With r2SCAN+rVV10, we obtain for NaNpH2Cl8 (P-1, triclinic) an average Bader volume of Na of 9.2 Å^3, an average Bader volume of Np of 16.9 Å^3, an average Bader volume of H of 4.2 Å^3 and an average Bader volume of Cl of 33.0 Å^3.
With r2SCAN+rVV10, we obtain for AgHg2InS4 (I-42m, tetragonal) an average Bader volume of Ag of 22.4 Å^3, an average Bader volume of Hg of 25.0 Å^3, an average Bader volume of In of 19.1 Å^3 and an average Bader volume of S of 26.9 Å^3.
With DFT (r2SCAN), we obtain for Cu3O2(BO3) (P2_1/c, monoclinic) an average Bader volume of Cu of 9.2 Å^3, an average Bader volume of B of 1.6 Å^3 and an average Bader volume of O of 12.1 Å^3.
With DFT (r2SCAN), we obtain for SrYNpO6 (P-31c, trigonal) an average Bader volume of Sr of 18.2 Å^3, an average Bader volume of Y of 13.0 Å^3, an average Bader volume of Np of 13.4 Å^3 and an average Bader volume of O of 16.8 Å^3.
Calculations on Ba3Sb2(PO4)4 (C2/c, monoclinic) with DFT (r2SCAN) yield an average Bader volume of Ba of 24.2 Å^3, an average Bader volume of Sb of 19.2 Å^3, an average Bader volume of P of 2.8 Å^3 and an average Bader volume of O of 15.7 Å^3.
Calculations on Y3Mg3Rh2Al (P-62m, hexagonal) with DFT (r2SCAN) yield an average Bader volume of Y of 17.3 Å^3, an average Bader volume of Mg of 7.7 Å^3, an average Bader volume of Rh of 37.9 Å^3 and an average Bader volume of Al of 43.2 Å^3.
With r2SCAN+U+rVV10, we obtain for Cs4MnGe3Br12 (Im-3m, cubic) an average Bader volume of Cs of 38.4 Å^3, an average Bader volume of Mn of 12.3 Å^3, an average Bader volume of Ge of 16.8 Å^3 and an average Bader volume of Br of 36.5 Å^3.
Calculations on Ta3Be2 (P4/mbm, tetragonal) with DFT (r2SCAN) yield an average Bader volume of Ta of 17.5 Å^3 and an average Bader volume of Be of 7.5 Å^3.